Calculated properties

PbGe₂S₆ in Fdd2 by r2SCAN → elastic Debye temperature 166.2 K
alpha-TiPt, ε_[001] = +4.5%, uniaxial by HSE06 → density of states within about 0.2 eV of the Fermi level 0.700 states/eV per atom, mean Fermi velocity 4.245 10⁵ m/s, energy relative to the unstrained cell 24.54 meV/atom, uniaxial stress, positive in tension 10.68 GPa